r2SCAN+rVV10 run on a free-standing (111) film of 5 cation layers cut from cubic (Fm-3m) HfO2, at +1.5% biaxial strain, bare, held to its symmetry (remark: the same calculation in HSE06 missed its lab check; keeps its phase only while its symmetry is held; the k-mesh can miss a band edge) finished: mean bulk-based ionization potential (IP) of the top and bottom surfaces = 7.07 eV
HSE06 on r2SCAN+rVV10 geometries run on freestanding (110)-oriented tetragonal Hf0.5Zr0.5O2 (P42/nmc) thin film with a thickness of 6 cation layers, indexed with a = 3.6 Å, b = 3.6 Å, c = 5.2 Å, Hf and Zr on alternating planes, each surface with 1 added O in peroxide form per 26 Å² (remark: this method missed its lab check; it may have no barrier to the lower form; only metastable; the k-mesh can miss a band edge) finished: ionisation potential from the bulk valence band maximum at the higher-vacuum-level face = 8.73 eV, ionisation energy I from bulk E_v at the face with lower E_vac = 8.65 eV
one-shot HSE06 on r2SCAN+rVV10 orbitals and geometries run on cubic ZrO2 (111) slab model (space group P-43m, 5 cation layers, no substrate), at +1.5% biaxial strain, bare, held to its symmetry (remark: this method missed its lab check; keeps its phase only while its symmetry is held; the k-mesh can miss a band edge) finished: ionisation potential from the bulk valence band maximum at the higher-vacuum-level face = 8.22 eV, ionisation energy I from bulk E_v at the face with lower E_vac = 8.14 eV